Computed values

1. tetragonal SrAuAl6 (space group P4/mmm, No. 123): PBEsol + spin-orbit coupling unscreened plasma energy ħω_pl 4.2 eV, r.m.s. band velocity at the Fermi level 0.76 ×10⁶ m/s, logarithmic average phonon frequency ω_log 18 meV, λ-weighted rms phonon frequency √⟨ω²⟩ 26 meV, product λ⟨ω²⟩ of electron-phonon coupling strength and mean-square phonon energy 170 meV², λ-weighted median phonon energy 24 meV
2. tetragonal Al2TeS2 (space group I41md, No. 109): r2SCAN refractive index for light polarized perpendicular to the c axis 2.298, index of refraction for c-polarized light 2.247